DFT results

1. Ti6Nb2C7 (P4332, #212): r²SCAN shear modulus of elasticity 176 GPa, elastic modulus 423 GPa
2. RbLa15Ge6Te12 (P-31m, #162): r²SCAN shear modulus of elasticity 12 GPa, elastic modulus 31 GPa
3. W4Ir4In3Ga (P-43m, #215): GGA-PBEsol shear modulus of elasticity 72 GPa, elastic modulus 194 GPa
4. Cr3Fe (P4/mmm, #123): r²SCAN shear modulus of elasticity 118 GPa, elastic modulus 267 GPa
5. BiRh3O6 (C2/m, #12): r²SCAN shear modulus of elasticity 54 GPa, elastic modulus 142 GPa
6. BaAu2O4 (Cmmm, #65): r²SCAN shear modulus of elasticity 26 GPa, elastic modulus 70 GPa
7. TlGa(SO4)2F2 (P21/c, #14): r²SCAN+rVV10 shear modulus of elasticity 25 GPa, elastic modulus 64 GPa
8. CoRuPd (R-3m, #166): r²SCAN shear modulus of elasticity 95 GPa, elastic modulus 250 GPa
9. Ti4Nb2InB10S2 (P-6m2, #187): r²SCAN shear modulus of elasticity 81 GPa, elastic modulus 206 GPa
10. Cd2AlTaO6 (R3, #146): r²SCAN shear modulus of elasticity 57 GPa, elastic modulus 153 GPa
11. BaCu3Al2 (Cmcm, #63): r²SCAN shear modulus of elasticity 36 GPa, elastic modulus 92 GPa
12. PbGaF7 (P21, #4): r²SCAN shear modulus of elasticity 45 GPa, elastic modulus 108 GPa
13. AgBiO2 (C2/c, #15): r²SCAN shear modulus of elasticity 11 GPa, elastic modulus 30 GPa
14. Bi2UO6 (P-3m1, #164): r²SCAN shear modulus of elasticity 54 GPa, elastic modulus 145 GPa
15. RuTe7S4O28 (P1, #1): r²SCAN+rVV10 shear modulus of elasticity 22 GPa, elastic modulus 54 GPa
16. SrLaMnAlO6 (P63/mmc, #194): r²SCAN+rVV10 shear modulus of elasticity 98 GPa, elastic modulus 250 GPa
17. Ba12Ga3AlTe2O24 (Amm2): r²SCAN+rVV10 shear modulus of elasticity 40 GPa, elastic modulus 105 GPa
18. NiPt3Si4 (Pm, #6): GGA-PBEsol shear modulus of elasticity 80 GPa, elastic modulus 212 GPa
19. face-centered cubic Hf: r²SCAN shear modulus of elasticity 49 GPa, elastic modulus 128 GPa [measured: Hf (hcp, P63/mmc): shear modulus = 56 GPa; Hf (hexagonal, P63/mmc): Young's modulus = 138 GPa (298 K)]
20. CdBe3S4 (I-42m): r²SCAN+rVV10 shear modulus of elasticity 46 GPa, elastic modulus 118 GPa
21. NaSr3CdAsS3 (R3m, #160): r²SCAN shear modulus of elasticity 31 GPa, elastic modulus 77 GPa
22. Ca4SiTe2 (Cc, #9): r²SCAN shear modulus of elasticity 24 GPa, elastic modulus 59 GPa
23. Zr4Pb3C2 (P3m1): r²SCAN shear modulus of elasticity 61 GPa, elastic modulus 153 GPa
24. Mg6ZnIn5 (P2/m, #10): r²SCAN shear modulus of elasticity 21 GPa, elastic modulus 54 GPa